Calculated properties

With PBEsol, we obtain for SmNiFeGa2 in I-4m2 (remark: not the ground state) a net magnetization of 1.43 μB/atom.
With r²SCAN, we obtain for Sr2NiTeO6 in I4/m (under uniaxial strain of -1% in the [001] direction) (remark: not the ground state) a net magnetization of 0.20 μB/atom.